Calculated properties

Crystal; Space group; System; Theory; Remark; Result
amorphous mixed oxide of indium, gallium and zinc in the atomic proportions 1:3:6; -; "O atom (neighbours Zn at 1.92 Å (which has 3 O), Zn at 1.96 Å (4 O), Zn at 2.03 Å (3 O), In at 2.35 Å (5 O); 2.66 Å from the defect) at an O vacancy (charge 0; the missing O was bonded to 1 Ga and 3 Zn; nearest metals Zn at 1.4 Å, Ga at 1.6 Å, Zn at 2.4 Å, Zn at 2.6 Å and Zn at 3.3 Å), 1 eV broadening, energy scale calibrated to ZnO's measured peak"; r2SCAN with half a core hole; "such values missed their lab check; a learned potential made the glass; includes a lasting rearrangement of the glass"; "leading-edge position of the O K-edge XAS at σ_abs = 0.25 Mb 531.44 eV; centre of gravity of the oxygen K-edge X-ray absorption spectrum over 528–548 eV 538.59 eV; oxygen K-edge absorption peak energy (1st of 3 peaks) 534.4 eV; energy of the 2nd of 3 maxima in the oxygen K-edge X-ray absorption spectrum 538.1 eV; energy of the 3rd of 3 peaks in the O K-edge XAS spectrum 544.0 eV"
single Ca atom on unsupported 1H-phase WSe2 monolayer with a pore left by removing one W and its full shell of six Se; -; -; rev-vdW-DF2 on r2SCAN+rVV10 geometries; "the same calculation in r2SCAN+rVV10 missed its lab check; the empty opening is metastable"; "binding strength at the deepest site, measured from the isolated atom (positive if bound) 5.08 eV; transition-state energy for penetration relative to the free atom -5.07 eV; ΔE_min (ref. adatom on pristine sheet) -4.43 eV; energy difference between the penetration transition state and an adatom on the pristine sheet, positive if the transition state is higher -4.42 eV"
the reaction Rh(EtCp)(chd)* → Rh(cyclo[C(CHCH3)CHCHCHCH])(chd)* + H* on Rh(111); -; chd: 1,3-cyclohexadiene; harmonic transition-state theory on r2SCAN+rVV10//rev-vdW-DF2; "the same calculation in rev-vdW-DF2 missed its lab check on barriers; an adsorbate's ring lies on the surface, and has nearly left its metal; the slab's lower magnetic state isn't used"; log10(k_rev/s⁻¹) at 300 °C, per site at unit coverages -9.6
Si(111) capped by a monolayer of Cl, one on each topmost Si; -; "etch step Cl(g) → Cl (on the site's own Si), with the surface's Si-Si and Si-Si (the named bond) parted, and Si-Cl formed (the first reaction of Cl• near the Si-Si back bond of (*Si)2SiCl2; once the site has reacted with 1 Cl2), 1.15 nm² cell"; r2SCAN+rVV10; "an adsorbed atom starts beneath the surface; includes the strain of a crowded layer; its electronic state is in doubt; without the halogen atom's spin-orbit coupling"; reaction ZPE change, ΔZPE_rxn (product minus separated reactants) 0.00 eV
indium gallium oxide (amorphous, 2 In per 1 Ga); -; "O atom (bonded to 4 In; 3.24 Å from the defect) at an O vacancy (charge 0; the missing O was bonded to 3 In; nearest metals In at 1.6 Å, In at 1.9 Å, In at 2.3 Å, In at 3.3 Å and In at 3.5 Å)"; r2SCAN meta-GGA; "such values missed their lab check; a learned potential made the glass"; "NQCC C_Q for ¹⁷O 1.58 MHz; quadrupolar asymmetry parameter η_Q 0.86"
gaseous SnH3(NHMe); -; name: trihydrido(methylamido)tin; binary-encounter-Bethe (BEB) theory on G0W0 levels//ωB97X-D3(BJ); not checked against measurements; "Maxwellian EII rate coefficient at kT_e = 2 eV 3.4e-16 m³/s; Maxwellian EII rate coefficient at kT_e = 3 eV 2.7e-15 m³/s; Maxwellian EII rate coefficient at kT_e = 5 eV 1.7e-14 m³/s; Maxwellian EII rate coefficient at kT_e = 10 eV 8.3e-14 m³/s"
W in place of one Al atom in the top plane of the Al-terminated NiAl(100) surface; -; -; rev-vdW-DF2; -; "h_W above the clean-surface top atomic plane 0.18 angstrom; shift of W from its lattice site 0.18 angstrom; W–Ni nearest-neighbour distance 2.58 angstrom; W–Al nearest-neighbour distance 2.74 angstrom; q_Bader(W) -0.43 e; max. host atom displacement 0.18 angstrom"
interstitial B in a heterostructure of amorphous HfO2 between TiN(001) electrodes; -; 1.3 Å from the electrode's outer plane at interface 1, 8.6×10¹³ per cm²; r2SCAN meta-GGA; one site in one model; "number of electrons the electrode gains from the defect, from Bader analysis 0.72; d_min of the B atom (bond to N) 1.430 angstrom; charge state of the B atom by Bader charge partitioning 1.01 e"
the gas-phase dissociative ionization e⁻ + NbO(OH)(OiPr)2 → NbO(OiPr)2 + OH⁺ + 2 e⁻; -; -; ωB97M-V//ωB97X-D3(BJ); not checked against measurements; thermochemical onset at 0 K 18.06 eV
the reaction C2H5* + O* → CH3CH* + OH* on Ir(100); -; -; rev-vdW-DF2; -; "breaking C-H bond distance at the TS 1.40 angstrom; H-O bond length in the transition state (forming bond) 1.21 angstrom; ν_imag of the transition state (magnitude, slab frozen) 1378 cm^-1; net charge on the adsorbate at the saddle point (Bader partitioning) -0.69 e; ZPE(TS) − ZPE(reactant state) -0.19 eV"
Si4O5N2 film on the Si(001) substrate; -; "interstitial H (charge +1; 0.1 Å into the Si from the interface; nearest its centre are H at 0.0 Å, Si at 1.5 Å and O at 2.3 Å) in a stack"; PBEsol on HSE06 geometries; "atoms' shifts narrowly missed their lab check; one small model of the interface; includes a wider rearrangement of the stack; atoms move off their sites"; "initial-state Si 2p binding energy shift due to the defect, for a single atom 1.5 Å from the defect centre -0.59 eV; initial-state O 1s binding energy shift due to the defect, for a single atom 2.3 Å from the defect centre 0.53 eV; initial-state N 1s binding energy shift due to the defect, for a single atom 2.5 Å from the defect centre 0.05 eV; initial-state O 1s binding energy shift due to the defect, for a single atom 2.6 Å from the defect centre 2.19 eV; initial-state Si 2p binding energy shift due to the defect, for a single atom 2.7 Å from the defect centre 0.85 eV; initial-state O 1s binding energy shift due to the defect, for a single atom 2.7 Å from the defect centre 0.64 eV"
Re_3 cluster on bare TiSi2(001) with the C54 (Strukturbericht) structure; -; lowest form found, unreacted with the surface; GGA-PBEsol; "the same calculation in r2SCAN+rVV10 missed its lab check; rests on an intact structure that is metastable against reacting with the surface; the flat form may be barely stable, or a saddle; the thin slab distorts; the surface is metastable, as it has a lower form"; "formation energy per atom relative to the bulk metal 1.85 eV; E_b/n relative to isolated gas-phase atoms (positive = bound) 6.94 eV"
cubic ruthenium aluminide; #221; randomly distributed substitutional Mg on Ru sites, 6.1 per 100 lattice sites, or 12% of the Ru sites, atoms at rest, averaged over directions; LDA + Kubo-Greenwood on PBEsol geometries; -; "ρ_0 57.7 μΩ cm; ρ_res/c (c = defect concentration) 9.4 μΩ cm per % of sites"
Al(CH3CH(CH2)CH3)(acac) adsorbed on Al/Cu-terminated η2-CuAl(001) (axes b < c < a); -; acac: acetylacetonate; rev-vdW-DF2; this method missed its lab check; formation energy relative to Al(s), CH4(g), H2O(g) and H2(g) 3.77 eV
aqueous cleavage of the Sn-O bond of Sn(OH)3-OSn(OH)2CH3 (a cluster model of a tin-oxo resist) by H2O2 (keeping its O-O bond); -; 3 further explicit waters, etchant at 1 mol/L, a path on which the metal first binds the new group; LC-ωPBE-D3(BJ)/SMD//B3LYP-D4; "this method missed its lab check; the metal has fewer neighbors than in many solids, so may react far more easily than its film; the metal may hold too few waters; ωB97M-V's barriers on metals are below measured ones; forms with a further bridge, which can be much lower, were left out"; log10 of the per-bond transition state theory rate in s⁻¹ at 25 °C in 1 M etchant 4.5
α-quartz SiO2; P3221; B on Si's site next to P on Si's site, net spin 1 μB at charge -1 and 0 μB at charge -2, in a metastable form at charge -1; HSE06 hybrid DFT; "one charge is never the lowest (negative U); the pair isn't bound at some charges"; "(-/2-) charge transition level above the VBM 5.83 eV; (-/2-) charge transition level below the CBM 2.00 eV"
4H-SiC(0001) with each top Si singly capped by H, 6.1 H per nm² of which are replaced by I; -; 0.98 nm² cell; rev-vdW-DF2//r2SCAN+rVV10; "on the hexagonally stacked one of this polytype's two terraces; r2SCAN+rVV10 missed its lab check on level shifts"; shift of the vacuum level from the unmodified surface, relative to the potential deep in the slab 0.20 eV
germanium; #227; ordered Pb-for-Ge substitution (1 per 16 Ge sites), neutral Ge15Pb cell of symmetry F-43m, in shear on (111) along [11-2], other stresses relaxed; r2SCAN meta-GGA; "not checked against measurements; earlier instabilities weren't tested"; "theoretical strength in shear τ_th (first local maximum of the Cauchy stress) 5.10 GPa; engineering shear strain γ at the ideal shear strength 28 %; relative change in theoretical shear strength compared with the undoped material -17.6 %"
amorphous Al2O3 between Mo(110) electrodes with 6.2 more O per nm²; -; "added Al atom (bonded to 3 O at 1.84 to 1.90 Å and 1 Mo at 2.75 Å; 1.0 Å outside the electrode's outer plane) at Al on Mo's site (1.0 Å outside the electrode's outer plane) in a stack"; r2SCAN ΔSCF; "atoms' shifts narrowly missed their lab check; one small model of the interface; the stack has a lower, rebuilt form; the shift's zero is unsure by a few tenths of an eV; the frozen core made Al's shifts 12% off in test molecules"; shift in the aluminum 2p core-electron binding energy from its mean between 3 and 5.5 Å from the metal in defect-free amorphous Al2O3 -1.54 eV
a Si dangling bond (backed by three N) with P in place of the Si near the interface of SiO2 on Si3N4 (model 2); -; 2.3 Å into the amorphous Si3N4 from interface 1; HSE06 hybrid DFT; "one site in one model; its depth differs with its charge; this method missed its lab check"; P-31 isotropic hyperfine constant (A_iso) on the maximum-spin atom, charge state -1 191.6 MHz
gas-phase reaction Ta(CH3O)I4 + CH3OH → Ta(CH3O)2I3 + HI; -; -; transition-state theory with Eckart tunneling on ωB97M-V//ωB97X-D3(BJ); this method missed its lab check on rates; "log10 of the high-pressure-limit rate constant (cm³ molecule⁻¹ s⁻¹) at 100 °C -13.8; log10 of the high-pressure-limit rate constant (cm³ molecule⁻¹ s⁻¹) at 200 °C -14.0; log10 of the high-pressure-limit rate constant (cm³ molecule⁻¹ s⁻¹) at 300 °C -14.1; log10 of the high-pressure-limit rate constant (cm³ molecule⁻¹ s⁻¹) at 400 °C -14.2"
reaction MoO2(acac)2* → MoO2(CH3C(O)CC(CH3)O)(acac)* + H* on Mo(110) precovered with 9.1 NH per nm²; -; 1.75 nm² cell, acac: acetylacetonate; rev-vdW-DF2; "this method missed its lab check on clean surfaces' barriers; the layer has a lower arrangement that the search missed; the layer rearranges into a higher form than its reference, and a lower one may exist; any barrier to entering the layer is left out"; E_TS − E(gas-phase reactant) -4.05 eV
V_S–Cl pair near the amorphous Al2O3/1L MoS2 heterointerface; -; 1.5 Å into the monolayer MoS2 from interface 1; HSE06+D3(BJ); "one site in one model; not checked against measurements"; "E_bind of Cl (isolated-atom reference, positive = stable against loss of the atom), same charge +1 with and without the atom 5.11 eV; E_bind of Cl (isolated-atom reference, positive = stable against loss of the atom), same charge 0 with and without the atom 3.69 eV; passivation energy relative to a free Cl atom (positive for binding), E_F at the valence-band edge of monolayer MoS2 5.11 eV; E_b relative to an isolated Cl atom (positive if bound), E_F at midgap of monolayer MoS2 4.16 eV; binding energy relative to a free Cl atom, positive if bound, Fermi level at the conduction-band bottom of 1L MoS2 2.96 eV"
the reaction HCOOH* → HCOO* + H* on Ru(0001) precovered with 1.3 hfac per nm²; -; 1.59 nm² cell, hfac: hexafluoroacetylacetonate; harmonic transition-state theory on RPBE//rev-vdW-DF2; an adsorbed state may be short-lived; "log10 of the forward rate constant in s⁻¹ at 200 °C 9.4; log10 of the forward rate constant in s⁻¹ at 300 °C 10.1; log10 of the forward rate constant in s⁻¹ at 400 °C 10.6"